HSE06 (relaxed in HSE06) run on N-doped amorphous In-Ga-O (one N_O, In:Ga = 1:5), at an O site originally bonded to Ga at 1.87 Å, Ga at 1.94 Å, In at 2.16 Å (remark: a learned potential made the glass; not checked against measurements, and a related check on crystals missed; one site in one model) finished: E_CBM - E(0/-1) = 1.67 eV, acceptor ionization energy (0/-1) = 1.50 eV